Simulation summary

According to HSE06, a substitutional manganese impurity at the lithium site (MnLi) in ferroelectric lithium niobate (remark: this charge state isn't settled) has a Mn–O nearest-neighbour bond length for charge 0 of 2.07 Å, a Mn displacement from the ideal lattice site, charge state 0 of 0.05 Å, a Mn–O nearest-neighbour bond length for charge -2 of 2.05 Å and a Mn displacement from the ideal lattice site, charge state -2 of 0.06 Å.
According to r²SCAN, Mn on Ge's site in alpha-quartz GeO2 [P3121] has a Mn–O nearest-neighbour bond length for charge -1 of 1.83 Å and a Mn displacement from the ideal lattice site, charge state -1 of 0.21 Å.
According to HSE06, a substitutional manganese impurity at the zirconium site (MnZr) in ordered Hf₀.₅Zr₀.₅O₂ [P2₁] (alloy with an ordered atomic arrangement) has a Mn–O nearest-neighbour bond length for charge +3 of 1.85 Å, a Mn displacement from the ideal lattice site, charge state +3 of 0.42 Å, a Mn–O nearest-neighbour bond length for charge +2 of 1.87 Å, a Mn displacement from the ideal lattice site, charge state +2 of 0.42 Å, a Mn–O nearest-neighbour bond length for charge +1 of 1.87 Å and a Mn displacement from the ideal lattice site, charge state +1 of 0.40 Å.
At the r²SCAN level, the manganese interstitial (Mnᵢ) in ferroelectric orthorhombic hafnium oxide shows a Mn–O nearest-neighbour bond length for charge +4 of 1.86 Å, a Mn–O nearest-neighbour bond length for charge +3 of 1.89 Å, a Mn–O nearest-neighbour bond length for charge +2 of 1.90 Å, a Mn–O nearest-neighbour bond length for charge -1 of 1.97 Å, a Mn–O nearest-neighbour bond length for charge -2 of 1.95 Å and a Mn–O nearest-neighbour bond length for charge -3 of 1.94 Å.